Task: estimate the r2SCAN result for orthorhombic O5 Ti1 W1 (No. 38) (ε_[001] = +4.5%, uniaxial).
Answer: ΔE vs. the undeformed cell 15.16 meV/atom and uniaxial normal stress (compression negative) 7.675 GPa

Q: What does SevenNet-l3i5 (machine-learned potential) give for In4SbBi3 (Amm2) (+1.6% uniaxial strain along [010])?
A: The ΔE vs. the undeformed cell is 0.361 meV/atom and the uniaxial normal stress (compression negative) is 0.232 GPa.

Task: estimate the PBE result for ScGaN2 (P3m1) (+1% biaxial strain in the (11-20) plane).
Answer: ΔE vs. the undeformed cell 1.858 meV/atom and ⟨σ$_∥$⟩ (tension positive) 2.370 GPa

Q: What does EAM (force field) give for Ni2Cu3Al2 (R3m) (-1% biaxial strain in the (0001) plane) (remark: doubtful: it relaxed to a cell whose proportions differ from the given one's by over 8%)?
A: The ΔE vs. the undeformed cell is 1.201 meV/atom and the ⟨σ$_∥$⟩ (tension positive) is -1.525 GPa.

Q: What does SevenNet-0 (machine-learned potential) give for Sr2Pd2In (C2/c) (+1.5% biaxial strain in the (100) plane)?
A: The ΔE vs. the undeformed cell is 1.699 meV/atom and the ⟨σ$_∥$⟩ (tension positive) is 0.691 GPa.

Task: estimate the PBE result for trigonal Ge6 Si1 Sn5 (No. 157) (biaxial ε$_∥$ = +2%, (0001) plane) (remark: doubtful).
Answer: ΔE vs. the undeformed cell 7.782 meV/atom

Task: estimate the PBE result for monoclinic Cu2 In1 La1 O4 (No. 12) (biaxial ε$_∥$ = +2%, (001) plane).
Answer: ΔE vs. the undeformed cell 5.831 meV/atom and ⟨σ$_∥$⟩ (tension positive) 2.843 GPa

Task: estimate the PET-MAD-S 1.6 (machine-learned potential) result for monoclinic Ge5 Pb1 (No. 12) (ε_[100] = -1.5%, uniaxial).
Answer: ΔE vs. the undeformed cell 1.343 meV/atom and uniaxial normal stress (compression negative) -1.103 GPa

Task: estimate the GFN1-xTB (tight binding) result for willemite-II Si$_3$N$_4$ (No. 220) (biaxial ε$_∥$ = +3%, (001) plane).
Answer: ΔE vs. the undeformed cell 17.29 meV/atom and ⟨σ$_∥$⟩ (tension positive) 8.800 GPa

Q: What does PET-OMat-S (machine-learned potential) give for orthorhombic Mg1 Na2 Se2 (No. 72) (ε_[001] = +2.4%, uniaxial)?
A: The ΔE vs. the undeformed cell is 1.119 meV/atom and the uniaxial normal stress (compression negative) is 0.574 GPa.

Task: estimate the PBE+D3(BJ) result for trigonal ordered MoS$_{0.25}$Se$_{1.75}$ (No. 156) ((0001) biaxial strain, ε$_∥$ = -3.6%, ε$_⊥$ = 0).
Answer: ΔE vs. the undeformed cell 40.42 meV/atom and ⟨σ$_∥$⟩ (tension positive) -9.815 GPa

Q: What does PBE give for Hf5Al2C3 (R-3m) (-1.2% uniaxial strain along [11-20])?
A: The ΔE vs. the undeformed cell is 2.181 meV/atom and the uniaxial normal stress (compression negative) is -3.655 GPa.

Task: estimate the PBE result for monoclinic ordered Sc$_{0.6}$In$_{0.4}$N (No. 12) (under uniaxial strain of +1% in the [001] direction, other dimensions fixed).
Answer: ΔE vs. the undeformed cell 1.389 meV/atom and uniaxial normal stress (compression negative) 3.531 GPa

Task: estimate the PET-OMAD-S (machine-learned potential) result for tetragonal I1 Mg1 Sc1 Se2 (No. 119) ([001]–[100] shear strain: +2.25%).
Answer: ΔE vs. the undeformed cell 0.568 meV/atom and shear stress 0.246 GPa

Q: What does PBEsol give for orthorhombic Ag7 In5 (No. 44) (ε_[100] = +1.6%, uniaxial) (remark: doubtful)?
A: The ΔE vs. the undeformed cell is 0.973 meV/atom.

Q: What does PET-OMat-S (machine-learned potential) give for rhombohedral Al1 Ga1 O4 Zn1 (No. 160) (ε_[11$\bar{2}$0] = +1.5%, uniaxial)?
A: The ΔE vs. the undeformed cell is 0.980 meV/atom and the uniaxial normal stress (compression negative) is 1.964 GPa.

Task: estimate the PET-OMat-S (machine-learned potential) result for WC-type MoN (No. 187) (biaxial ε$_∥$ = +1.5%, (0001) plane).
Answer: ΔE vs. the undeformed cell 6.781 meV/atom and ⟨σ$_∥$⟩ (tension positive) 7.084 GPa

Task: estimate the PBE+D2 result for trigonal C1 Cd1 Se1 Zr1 (No. 156) (ε_[0001] = +2%, uniaxial).
Answer: ΔE vs. the undeformed cell 1.623 meV/atom and uniaxial normal stress (compression negative) 1.141 GPa

Q: What does GFN1-xTB (tight binding) give for monoclinic B7 N8 Sb1 (No. 8) (ε_[010] = -0.75%, uniaxial)?
A: The ΔE vs. the undeformed cell is 1.307 meV/atom and the uniaxial normal stress (compression negative) is -5.080 GPa.

Task: estimate the PET-OMat-S (machine-learned potential) result for rhombohedral ordered Sn$_{0.6}$Ge$_{0.2}$Si$_{0.2}$ (No. 160) (biaxial ε$_∥$ = -3%, (0001) plane).
Answer: ΔE vs. the undeformed cell 18.29 meV/atom and ⟨σ$_∥$⟩ (tension positive) -3.299 GPa

Task: estimate the rev-vdW-DF2 result for hexagonal Mo1 S2 Se2 W1 (No. 187) (biaxial ε$_∥$ = -0.5%, (0001) plane).
Answer: ΔE vs. the undeformed cell 0.746 meV/atom and ⟨σ$_∥$⟩ (tension positive) -1.254 GPa

Q: What does PBE give for a freestanding sheet of In6 S1 Se4 Te1 (uniaxially strained in-plane by +3.2%, normal to a shortest lattice vector)?
A: The ΔE vs. the undeformed cell is 4.536 meV/atom and the uniaxial membrane stress (negative in compression) is 1.409 N/m.

Task: estimate the Tersoff (force field) result for SiGe (P-6m2) (+1.6% biaxial strain in the (10-10) plane).
Answer: ΔE vs. the undeformed cell 6.055 meV/atom and ⟨σ$_∥$⟩ (tension positive) 2.788 GPa

Q: What does CHGNet 0.3.0 (machine-learned potential) give for hexagonal Li1 Mg7 (No. 187) (biaxial ε$_∥$ = -0.5%, (0001) plane)?
A: The ΔE vs. the undeformed cell is 0.181 meV/atom and the ⟨σ$_∥$⟩ (tension positive) is -0.259 GPa.

Task: estimate the PET-OMat-S (machine-learned potential) result for BiSi2NbO8 (I-4m2) (+2.25% uniaxial strain along [001]).
Answer: ΔE vs. the undeformed cell 6.061 meV/atom and uniaxial normal stress (compression negative) 7.137 GPa

Task: estimate the PBEsol result for Ruddlesden-Popper Sr$_2$SnO$_4$ (No. 139) ((110) biaxial strain, ε$_∥$ = +1.6%, ε$_⊥$ = 0).
Answer: ΔE vs. the undeformed cell 6.176 meV/atom and ⟨σ$_∥$⟩ (tension positive) 4.314 GPa

Task: estimate the r2SCAN result for monoclinic Cd1 In2 Mg2 O8 Si1 (No. 8) (biaxial ε$_∥$ = -0.8%, (001) plane).
Answer: ΔE vs. the undeformed cell 1.207 meV/atom and ⟨σ$_∥$⟩ (tension positive) -1.864 GPa

Q: What does MACE-MPA-0 (machine-learned potential) give for orthorhombic O6 Pb2 Sn1 Ti1 (No. 25) (ε_[100] = -0.5%, uniaxial)?
A: The ΔE vs. the undeformed cell is 0.152 meV/atom and the uniaxial normal stress (compression negative) is -0.711 GPa.

Task: estimate the MACE-MPA-0 (machine-learned potential) result for InGaPSb (R3m) (+1.5% biaxial strain in the (0001) plane).
Answer: ΔE vs. the undeformed cell 4.449 meV/atom and ⟨σ$_∥$⟩ (tension positive) 1.660 GPa

Q: What does PBEsol give for beta-Ge3N4 (P63/m) (-2.25% uniaxial strain along [1-100]) (remark: doubtful)?
A: The ΔE vs. the undeformed cell is 4.123 meV/atom.

Q: What does PET-MAD-S 1.6 (machine-learned potential) give for hexagonal ordered Ta$_{0.5}$Nb$_{0.5}$C (No. 174) (biaxial ε$_∥$ = +1.2%, (0001) plane)?
A: The ΔE vs. the undeformed cell is 5.884 meV/atom and the ⟨σ$_∥$⟩ (tension positive) is 6.417 GPa.

Q: What does GFN1-xTB (tight binding) give for a freestanding sheet of C1 Ge1 (uniaxially strained by +1.6% along a shortest lattice vector, transverse dimensions unchanged)?
A: The ΔE vs. the undeformed cell is 5.208 meV/atom and the uniaxial membrane stress (negative in compression) is 2.209 N/m.